crystal, system, theory, remark, result
amorphous InGaO_x (In/Ga = 1/1), "In atom (bonded to 5 O and 1 H; to 6 O without the defect; 2.26 Å from the defect) at an O vacancy holding two H (charge +2; as one H on metal and a hydroxyl; the missing O was bonded to 2 In and 1 Ga; nearest metals Ga at 1.9 Å, In at 2.3 Å, In at 2.3 Å, Ga at 3.6 Å and In at 3.7 Å)", r2SCAN, "such values missed their lab check, which had only other elements; a learned potential made the glass", C_Q(¹¹⁵In) -105 MHz; EFG asymmetry parameter η 0.86
amorphous 4:2:3 indium-gallium-zinc oxide, "In atom (with a share of the trapped electrons; neighbours O at 2.07, 2.21, 2.31 and 2.37 Å; nearest metal In at 2.75 Å; 5.71 Å from the defect) at interstitial H (charge -1; as a hydroxyl; nearest metals In at 2.6 Å, In at 2.7 Å, In at 3.0 Å, Zn at 3.0 Å and In at 3.2 Å)", r2SCAN, "such values missed their lab check, which had only other elements; a learned potential made the glass; metals trap two of the electrons, and in HSE06 such forms are almost never as stable as charge +1", C_Q(¹¹⁵In) -324 MHz; EFG asymmetry parameter η 0.28
amorphous InZnO_x (In/Zn = 5/1), "In atom (bonded to 6 O; 3.96 Å from the defect) at an O vacancy holding one H (charge +1; as H on metal; the missing O was bonded to 4 In and 1 Zn; nearest metals Zn at 1.9 Å, In at 2.4 Å, In at 2.6 Å, In at 2.8 Å and In at 2.8 Å)", LAK on r²SCAN geometries, "such values missed their lab check, which had only other elements; a learned potential made the glass", C_Q(¹¹⁵In) -178 MHz
amorphous In2O3, "In atom (bonded to 5 O; 3.51 Å from the defect) at an O vacancy holding one H (charge +1; as H on metal; the missing O was bonded to 4 In; nearest metals In at 2.0 Å, In at 2.1 Å, In at 2.4 Å, In at 2.4 Å and In at 3.7 Å)", LAK on r²SCAN geometries, "such values missed their lab check, which had only other elements; a learned potential made the glass", C_Q(¹¹⁵In) 270 MHz
amorphous 3:1:2 indium-gallium-zinc oxide, "In atom (bonded to 6 O; 3.03 Å from the defect) at interstitial H (charge +1; as a hydroxyl; nearest metals Zn at 2.2 Å, Ga at 2.5 Å, Ga at 2.8 Å, Zn at 2.8 Å and In at 3.0 Å)", LAK on r²SCAN geometries, "such values missed their lab check, which had only other elements; a learned potential made the glass", C_Q(¹¹⁵In) -286 MHz
amorphous InZnO_x (In/Zn = 2/1), "In atom (bonded to 6 O at 2.09 to 2.42 Å), pristine, quenched model 2", HSE06 on r²SCAN geometries, "such values missed their lab check, which had only other elements; a learned potential made the glass", C_Q(¹¹⁵In) 199 MHz
amorphous 10:1:1 indium-gallium-zinc oxide, "In atom (bonded to 6 O; 3.89 Å from the defect) at an O vacancy holding two H (charge +2; as one H on metal and a hydroxyl; the missing O was bonded to 3 In and 1 Zn; nearest metals In at 1.9 Å, In at 2.3 Å, Zn at 2.6 Å, In at 2.8 Å and In at 3.4 Å)", LAK on r²SCAN geometries, "such values missed their lab check, which had only other elements; a learned potential made the glass", C_Q(¹¹⁵In) -196 MHz
glassy InGaZnO4, "In atom (bonded to 4 O and 1 H; to 4 O without the defect; 2.16 Å from the defect) at an O vacancy holding one H (charge -1; as H on metal; the missing O was bonded to 2 In and 1 Ga; nearest metals In at 1.9 Å, In at 2.5 Å, Ga at 3.1 Å, Ga at 3.7 Å and Ga at 3.8 Å)", HSE06 on r²SCAN geometries, "such values missed their lab check, which had only other elements; a learned potential made the glass; it may ionize in a larger cell; metals trap two of the electrons, and in HSE06 such forms are almost never as stable as charge +1", C_Q(¹¹⁵In) 327 MHz
amorphous 2:2:1 indium-gallium-zinc oxide, "In atom (bonded to 5 O; 2.98 Å from the defect) at interstitial H (charge -1; as H on metal; nearest metals Ga at 1.5 Å, Ga at 2.5 Å, In at 2.6 Å, In at 3.0 Å and In at 3.1 Å)", HSE06 on r²SCAN geometries, "such values missed their lab check, which had only other elements; a learned potential made the glass; usually not the lowest form at this charge; includes a lasting rearrangement of the glass; the sign means little, as η is near 1", C_Q(¹¹⁵In) -277 MHz
amorphous 2:1:1 indium-gallium-zinc oxide, "In atom (bonded to 6 O; 3.54 Å from the defect) at interstitial H (charge -1; as H on metal; nearest metals In at 1.9 Å, In at 2.0 Å, Ga at 3.2 Å, Ga at 3.3 Å and In at 3.3 Å)", LAK on r²SCAN geometries, "such values missed their lab check, which had only other elements; a learned potential made the glass; usually not the lowest form at this charge", C_Q(¹¹⁵In) 117 MHz
amorphous InGaO_x (In/Ga = 3/1), "In atom (with a share of the trapped electrons; neighbours O at 2.19, 2.20, 2.27, 2.42 and 2.44 Å; nearest metal In at 2.97 Å; 2.66 Å from the defect) at interstitial H (charge -1; as a hydroxyl; nearest metals In at 2.5 Å, In at 2.7 Å, In at 2.7 Å, In at 2.7 Å and In at 2.8 Å)", HSE06 on r²SCAN geometries, "such values missed their lab check, which had only other elements; a learned potential made the glass; it may ionize in a larger cell; metals trap two of the electrons, and in HSE06 such forms are almost never as stable as charge +1", C_Q(¹¹⁵In) -230 MHz; EFG asymmetry parameter η 0.34
amorphous 1:1:2 indium-gallium-zinc oxide, "In atom (bonded to 5 O; 2.65 Å from the defect) at interstitial H (charge +1; as a hydroxyl; nearest metals In at 2.5 Å, In at 2.6 Å, Zn at 2.7 Å, In at 2.8 Å and Zn at 2.8 Å)", LAK on r²SCAN geometries, "such values missed their lab check, which had only other elements; a learned potential made the glass", C_Q(¹¹⁵In) -332 MHz